Computed values

Crystal, Symmetry, Case, Functional, Remark, Result
GaAlS3, "Cm, no. 8", -, DFT-PBEsol, -, mean electron effective mass 0.58 m_e
InGaN2, "P3m1, no. 156", +2.4% [0001] uniaxial strain, PET-OMAD-S+D3(BJ) (machine-learned potential), -, "energy relative to the unstrained cell 6.248 meV/atom; uniaxial stress, positive in tension 6.338 GPa"
titanium orthosilicate, "P-6m2, no. 187", "[1-100] axis strained by +3%, remaining dimensions unchanged", rigid-ion Morse (force field), -, "energy relative to the unstrained cell 8.638 meV/atom; uniaxial stress, positive in tension 4.592 GPa"
CaMnS3, "P6_3mc, no. 186", -, MACE-MPA-0 (machine-learned potential), -, lowest optical phonon at the zone centre (negative if imaginary) -117.5 cm⁻¹
RbKTiCl6, "F-43m, no. 216", -0.5% [001] uniaxial strain, DFT-PBEsol, -, "energy relative to the unstrained cell 0.063 meV/atom; uniaxial stress, positive in tension -0.073 GPa"
InAlAsSb, P3m1, -, DFT (LDA), -, lowest optical phonon at the zone centre (negative if imaginary) 42.94 cm⁻¹
CaCdAsI, Pmm2, -, MACE-MPA-0 (machine-learned potential), -, bulk modulus 24 GPa
α-molybdenum trichloride, -, "-3.6% (001) biaxial strain, out-of-plane dimension fixed", HSE06@PBE, -, theoretical band gap 2.60 eV
MgCdPI, P3m1, +0.5% biaxial strain in the (0001) plane, PBEsol+D3(BJ), -, "energy relative to the unstrained cell 0.537 meV/atom; mean in-plane stress, positive in tension 0.587 GPa"
MoW3Te8, -, sheet, LDA+SOC, -, ionization energy 4.79 eV
Cs2NaSbCl6 double perovskite, "Fm-3m, no. 225", -, PET-MAD-S 1.6 (machine-learned potential), -, volume 31.3 Å³/atom
TaNb5AsP5, Cm, +2.25% shear strain between [001] and [010], PET-MAD-S 1.6 (machine-learned potential), -, energy relative to the unstrained cell 3.986 meV/atom; shear stress 3.529 GPa
AuCu2AsS4, "P-42m, no. 111", -, MS2, -, theoretical band gap 0.00 eV
Ag5NiSn2, Pmmn, +1.6% biaxial strain in the (100) plane, PET-OMat-S (machine-learned potential), -, volume 18.5 Å³/atom
Ga4TeSe2S, "R3m, no. 160", under biaxial strain of -1.2% in the (0001) plane, PBE+D3(BJ), doubtful, mean electron effective mass 0.12 m_e
Al2PAs, "R3m, no. 160", under biaxial strain of -0.5% in the (0001) plane, DFT-PBEsol, -, strain normal to the (0001) plane 0.278 %